DFT results

## Cl8CrFe2 (Cm)
r2SCAN+U+rVV10 shifted to the HSE06 gap results
refractive index along the b axis at 589 nm: 2.01
refractive index along the a axis at 589 nm: 2.12
c-axis refractive index at 589 nm: 2.46

## Cr4Mn5O12 (P-1)
r2SCAN+U shifted to the HSE06 gap results
index of refraction at 589 nm for light polarized 27° from the c-axis: 2.17
RI at 589 nm (vibration direction 46° from a): 2.20
589 nm refractive index along an indicatrix axis inclined at 21° to b: 2.25

## Ba2BiO6Sr (P21/c)
r²SCAN results
V_zz(Ba): -6.16 ×10²¹ V/m²
barium electric field gradient (EFG) asymmetry parameter: 0.08
magnitude of the Ba quadrupole coupling constant: 35.2 MHz
highest zero-field quadrupole resonance frequency of the Ba nuclei: 17.6 MHz
V_zz(Sr): 1.89 ×10²¹ V/m²
strontium electric field gradient (EFG) asymmetry parameter: 0.74

## Na3O6RuTl2 (C2/m)
r²SCAN results
net magnetization: 0.09 Bohr magnetons per atom

## Cr8Mn3S16Zn (R3m)
HSE06 results
calculated bandgap: 2.13 eV

## Ba6NpO8 (Fm-3m)
r2SCAN+U results
E above hull: 19 meV atom⁻¹
D_calc: 6.07 g/cc

## TlCaSBr (R3m)
HSE06 results
calculated minimum direct band gap: 3.59 eV
calculated fundamental gap including spin–orbit effects: 2.94 eV
calculated lowest direct bandgap including spin-orbit interaction: 3.46 eV

## SrZnCo(PO4)2 (P-1)
r2SCAN+U results
number of electrons in occupied 3d states per Zn atom: 9.9
occupied Zn 3d band center relative to the valence band maximum: -4.80 eV
number of electrons in occupied 3d states per Co atom: 7.2
occupied Co 3d band center relative to the valence band maximum: -2.40 eV
number of electrons in occupied 3p states per P atom: 1.0
occupied P 3p band center relative to the valence band maximum: -5.62 eV

## MgSn5Te6 (C2/m)
r2SCAN+rVV10 results
E_form: -0.39 eV per atom

## ScPt5Ge (P4/mmm)
r²SCAN results
interband ε_2 at 0.5 eV: 8.4
interband ε_2 at 0.75 eV: 14
interband ε_2 at 1 eV: 15
interband ε_2 at 1.25 eV: 18
interband ε_2 at 1.5 eV: 24
interband ε_2 at 2 eV: 41

## MnC6H2O4N2·2H2O (P-1)
r2SCAN+rVV10 results
Néel temperature: 2.1 K
magnetic ordering temperature in the mean-field approximation: 3.9 K
Weiss constant θ: -4.6 K
energy width of the spin-wave spectrum: 0.44 meV
maximum magnon velocity: 0.40 km/s
lowest spin-wave speed c_min: 0.05 km/s

## NbSe4V (P-6m2)
r2SCAN+rVV10 results
bulk modulus: 43 GPa

## Ag3SbS4 (Pmn21), 121Sb Mössbauer spectrum
r²SCAN results
Sb Mössbauer isomer shift with respect to InSb: 1.50 mm/s
antimony nuclear quadrupole coupling e²Qq: 0.27 mm/s
V_zz(Sb): -0.63 ×10²¹ V/m²
antimony electric field gradient (EFG) asymmetry parameter: 0.92

## C2ReU (Pnma)
r²SCAN results
bulk modulus: 278 GPa

## P2Se6Sr2 (P21/c)
r2SCAN+rVV10 results
bulk modulus: 33 GPa

## W2Si (Fddd)
r²SCAN results
unscreened Drude plasma frequency ħω_p: 3.39 eV
smallest principal Drude plasma energy ħω_p: 2.79 eV
solar absorptance at zero transmittance: 40 %
luminous transmittance of a 10 nm thick film: 22 %
average interband dielectric loss factor ε″ over the 800–2500 nm band: 55